Simulation summary

compound; symmetry; system; method; remark; result; experiment
WMoS3Se; Pm, no. 6; isolated sheet, 3 layers thick; DFT (LDA); -; hole effective mass mh* harmonically averaged over directions 0.913 m_e; -
Y4P3S; Pm-3m, no. 221; -; SevenNet-0 (machine-learned potential); -; "G_Hill 44.58 GPa; Young's modulus E in the Hill approximation 115.1 GPa; Γ-point frequency of the computational cell's topmost phonon branch 282.9 cm⁻¹; ΔE_mix vs. Fm-3m YS and Fm-3m YP -53.51 meV per atom"; -
zinc-blende InSb; F-43m; (110) surface, 7.0 Å film; DFT-r2SCAN; -; electron affinity χ 4.30 eV; electron affinity = 4.59 eV (single crystal, (110) face, photoelectric threshold minus gap)
(110)-oriented rock-salt lead monoselenide surface; -; 6.6 Å thick film; SCAN; doubtful: it includes the strain energy of another functional's geometry; surface formation energy 0.61 J m⁻²; -